1. Sb4AsF15 (space group No. 40): r2SCAN formation enthalpy -2.43 eV/atom
2. InI (space group No. 71): r2SCAN+rVV10 formation enthalpy -0.42 eV/atom [experimental value: InI (Cmcm): formation enthalpy -27.8 kcal/mol (298 K)]
3. Rb2CdBr4 (space group I4/mmm): r2SCAN+rVV10 formation enthalpy -1.59 eV/atom
4. Ir3Li (space group No. 44): r2SCAN formation enthalpy -0.20 eV/atom
5. NeAs2 (space group No. 194): r2SCAN+D4 formation enthalpy 0.02 eV/atom
6. PtRuTb2 (space group No. 225): r2SCAN formation enthalpy -0.83 eV/atom
7. Na3AgSn2O6 (space group C2/m): r2SCAN formation enthalpy -1.66 eV/atom
8. TiTe (space group No. 187): r2SCAN+rVV10 formation enthalpy -0.73 eV/atom
9. K2SrP6 (space group P6/mmm): r2SCAN+rVV10 formation enthalpy -0.64 eV/atom
10. YOI (space group No. 129): r2SCAN+rVV10 formation enthalpy -3.05 eV/atom
11. KIO2F2 (space group Pca21): r2SCAN formation enthalpy -1.55 eV/atom [experimental value: formation enthalpy -876.6 kJ/mol (single crystal, 298 K)]
12. Sn2AlCl7 (space group No. 157): rev-vdW-DF2 formation enthalpy -1.36 eV/atom